Calculated properties

* Sn4Ni2La3 in C2/m: DFT (r2SCAN) number of 5s electrons per tin atom in filled states 1.4, centre of gravity of the occupied Sn 5s states with respect to the Fermi energy -7.38 eV, number of 5p electrons per tin atom in filled states 2.8, centre of gravity of the occupied Sn 5p states with respect to the Fermi energy -2.30 eV
* SnSr2Se3F2 in Pnma: DFT (r2SCAN) number of 5s electrons per tin atom in filled states 1.2, centre of gravity of the occupied Sn 5s states with respect to the top of the valence band -7.74 eV, number of 5p electrons per tin atom in filled states 1.8, centre of gravity of the occupied Sn 5p states with respect to the top of the valence band -4.07 eV, number of 4p electrons per selenium atom in filled states 4.8, centre of gravity of the occupied Se 4p states with respect to the top of the valence band -1.50 eV
* PdRh2Mg8 in C2/m: DFT (r2SCAN) number of 4d electrons per rhodium atom in filled states 9.0, centre of gravity of the occupied Rh 4d states with respect to the Fermi energy -2.11 eV, number of 4d electrons per palladium atom in filled states 9.7, centre of gravity of the occupied Pd 4d states with respect to the Fermi energy -3.08 eV
* PbRaBr4 in P4/mmm: r²SCAN+rVV10 number of 6s electrons per lead atom in filled states 2.0, centre of gravity of the occupied Pb 6s states with respect to the top of the valence band -6.42 eV, number of 6p electrons per lead atom in filled states 1.3, number of 4p electrons per bromine atom in filled states 5.6, centre of gravity of the occupied Br 4p states with respect to the top of the valence band -1.14 eV
* Ba3TeO6 in P21/c: DFT (r2SCAN) number of 2p electrons per oxygen atom in filled states 5.2, centre of gravity of the occupied O 2p states with respect to the top of the valence band -1.63 eV
* ThCe2Sr3N6 in C2/m: DFT (r2SCAN) number of 5d electrons per cerium atom in filled states 1.8, centre of gravity of the occupied Ce 5d states with respect to the top of the valence band -1.77 eV, number of 4f electrons per cerium atom in filled states 0.9, centre of gravity of the occupied Ce 4f states with respect to the top of the valence band -0.75 eV, number of 6d electrons per thorium atom in filled states 1.9, centre of gravity of the occupied Th 6d states with respect to the top of the valence band -1.84 eV
* YBaSe2 in R-3m: r²SCAN+rVV10 number of 5p electrons per barium atom in filled states 6.0, centre of gravity of the occupied Ba 5p states with respect to the Fermi energy -14.50 eV, number of 4d electrons per yttrium atom in filled states 2.1, number of 4p electrons per selenium atom in filled states 5.0, centre of gravity of the occupied Se 4p states with respect to the Fermi energy -4.44 eV
* AgCuYLa in F-43m: DFT (r2SCAN) number of 3d electrons per copper atom in filled states 9.7, centre of gravity of the occupied Cu 3d states with respect to the Fermi energy -2.93 eV, number of 4d electrons per silver atom in filled states 9.7, centre of gravity of the occupied Ag 4d states with respect to the Fermi energy -5.30 eV
* Zn6HfY2 in P6/mmm: DFT (r2SCAN) number of 4d electrons per yttrium atom in filled states 2.7, centre of gravity of the occupied Y 4d states with respect to the Fermi energy -2.01 eV, number of 5d electrons per hafnium atom in filled states 3.6, centre of gravity of the occupied Hf 5d states with respect to the Fermi energy -1.78 eV, number of 3d electrons per zinc atom in filled states 9.9, centre of gravity of the occupied Zn 3d states with respect to the Fermi energy -7.28 eV
* CrMgSe2 in P4/mmm: DFT (r2SCAN) number of 3d electrons per chromium atom in filled states 4.8, centre of gravity of the occupied Cr 3d states with respect to the Fermi energy -1.99 eV, number of 4p electrons per selenium atom in filled states 5.1, centre of gravity of the occupied Se 4p states with respect to the Fermi energy -3.81 eV
* Sc2MoGe2 in P4/mbm: DFT (r2SCAN) number of 4p electrons per germanium atom in filled states 3.1, centre of gravity of the occupied Ge 4p states with respect to the Fermi energy -2.88 eV
* La3MgAg2 in P4/mmm: DFT (r2SCAN) number of 5d electrons per lanthanum atom in filled states 2.4, centre of gravity of the occupied La 5d states with respect to the Fermi energy -1.39 eV, number of 4f electrons per lanthanum atom in filled states 0.1, centre of gravity of the occupied La 4f states with respect to the Fermi energy -1.13 eV, number of 4d electrons per silver atom in filled states 9.7, centre of gravity of the occupied Ag 4d states with respect to the Fermi energy -5.01 eV